CsK2AlAs2 [Ibam] by r²SCAN+rVV10 shifted to the HSE06 gap => refractive index at 589 nm for light polarized along a 3.09, refractive index along the b axis at 589 nm 2.96, refractive index n in the crystallographic c direction at λ = 589 nm 2.97
TlErIn2Br6 [R3] by r²SCAN+rVV10 shifted to the HSE06 gap => RI at 589 nm (polarization ⊥ c) 2.22, refractive index n in the crystallographic c direction at λ = 589 nm 2.18
Ni2Pd3O8 [C2/m] by r²SCAN+U shifted to the HSE06 gap => n(589 nm) at 11° from the a axis 2.96, refractive index along the b axis at 589 nm 3.13, n(589 nm) at 19° from c 3.19
Ag3SCl [P21] by r²SCAN shifted to the HSE06 gap => n(589 nm) at 19° from the a axis 2.61, n(589 nm) at 19° from c 2.70, refractive index along the b axis at 589 nm 2.94
TlCuCdS2 [P2/c] by r²SCAN+rVV10 shifted to the HSE06 gap => n(589 nm) at 45° from c 2.74, refractive index along the b axis at 589 nm 2.86, n(589 nm) at 29° from the a axis 3.06
Ge2SiSe4 [P2_1/c] by r²SCAN+rVV10 shifted to the HSE06 gap => refractive index along the b axis at 589 nm 3.14, n(589 nm) at 7° from c 3.42, 589 nm index of refraction with vibration direction approximately normal to (100) 3.57
BiZnO3 [P-1] by r²SCAN shifted to the HSE06 gap => n(589 nm) at 18° from c 2.60, refractive index at 589 nm in a direction 31° from the b axis 2.81, n(589 nm) at 23° from the a axis 2.94
KMnTiCl6 [C2/c] by r²SCAN+U+rVV10 shifted to the HSE06 gap => n(589 nm) at 22° from c 1.75, n(589 nm) at 23° from the a axis 1.78, refractive index along the b axis at 589 nm 1.79
Pb4CdF10 [R-3m] by r²SCAN shifted to the HSE06 gap => RI at 589 nm (polarization ⊥ c) 1.79, refractive index n in the crystallographic c direction at λ = 589 nm 1.80
CaGeSe2 [P4/mmm] by r²SCAN shifted to the HSE06 gap => RI at 589 nm (polarization ⊥ c) 4.95, refractive index n in the crystallographic c direction at λ = 589 nm 5.73
MgCrSi2O6 [C2/c] by r²SCAN+U shifted to the HSE06 gap => n(589 nm) at 34° from the a axis 1.71, refractive index along the b axis at 589 nm 1.73, n(589 nm) at 47° from c 1.73
Na2Cd2PoO6 [C2/m] by r²SCAN shifted to the HSE06 gap => refractive index n for 589 nm light polarised normal to (001) 1.94, refractive index at 589 nm for light polarized along a 2.03, refractive index along the b axis at 589 nm 2.04
NiCr(PO4)2 [P1] by r²SCAN+U shifted to the HSE06 gap => refractive index at 589 nm in a direction 30° from the b axis 1.59, n(589 nm) at 56° from the a axis 1.62, refractive index at 589 nm in a direction 61° from the b axis 1.77
FrLiSnF6 [P312] by r²SCAN shifted to the HSE06 gap => RI at 589 nm (polarization ⊥ c) 1.44, refractive index n in the crystallographic c direction at λ = 589 nm 1.43
RbSrGeCl5 [C2/c] by r²SCAN+rVV10 shifted to the HSE06 gap => n(589 nm) at 15° from c 1.74, refractive index along the b axis at 589 nm 1.75, n(589 nm) at 38° from the a axis 1.82
Th(HPO3)2 [P-3m1] by r²SCAN+rVV10 shifted to the HSE06 gap => RI at 589 nm (polarization ⊥ c) 1.69, refractive index n in the crystallographic c direction at λ = 589 nm 1.63